DFT results

- alpha-sodium aluminate: LAK heat of formation -2.84 eV per atom; vs experiment: NaAlO2 (Pna21): formation enthalpy = -273 kcal/mol (298 K)